formula & symmetry & system & functional & remark & result \\
\hline
BaPtBi3 & No. 1 & Cs at the Ba position (CsBa), on 1 of 6 sublattice sites & HSEsol & - & DOS within ~0.4 eV of EF 0.403 states/eV per atom \\
CoFe & Pm-3m & Rh substituting for Fe, 1 in 16 & PBEsol+DMFT & - & long-time d-shell moment in the paramagnet (maximum over sites) 2.354 μ_B; largest instantaneous d-shell magnetic moment 2.640 μ_B \\
Al7P4Sb3 & R3 & neutral Sb vacancy, 42-atom cell, from the pure elements & DFT (LDA) & doubtful: it includes the strain energy of another functional's geometry & formation energy E_f 3.7 eV \\
Mg7Sc & Fm-3m & neutral Sc vacancy, 64-atom cell, Sc-rich & DFT-PBEsol & doubtful & formation energy E_f 1.0 eV \\
Ba3Ge4 & Immm & (010) surface, 10.0 Å film & DFT-HSE06 & - & DOS within ~0.2 eV of EF 0.363 states/eV per atom \\
In2AlSb3 & No. 44 & - & DFT-r2SCAN & - & lattice parameter along the a axis 4.552 Å; cell length b 13.62 Å; c lattice constant 6.418 Å; mass density 5.189 g/cm^3; mean nearest-neighbour (NN) spacing 2.729 Å; shortest interatomic distance 2.673 Å \\
Zr3Mn8Al & P3m1 & - & DFT-PBEsol & - & lattice parameter along the a axis 4.799 Å; c lattice constant 7.968 Å \\
orthorhombic SrSnO3 & No. 62 & (001) slab, 8.6 Å thin film & HSE12s & - & E_vac − E_CBM 4.1 eV \\
FeZn & No. 123 & (110) slab, 5.4 Å thin film & r²SCAN+rVV10 & - & work function 4.5 eV \\
MgTi3C & No. 221 & - & DFT (LDA) & - & DOS within ~0.4 eV of EF 0.663 states/eV per atom \\
Mg2Zn3Se5 & No. 119 & (100) slab, 6.1 Å thin film & r²SCAN+D3(BJ)-ATM & - & E_vac − E_CBM 3.5 eV \\
SnGeSeTe & No. 9 & (010) slab, 8.4 Å thin film & DFT-HSE06 & - & E_vac − E_CBM 3.9 eV \\